DFT results

DFT-PBE predicts that Hf5Nb3N8 [P2/m] (-1.5% uniaxial strain along [100]) has a density of states within about 0.4 eV of the Fermi level of 0.324 states/eV per atom, an energy relative to the unstrained cell of 2.749 meV/atom and a uniaxial stress, positive in tension of -5.031 GPa.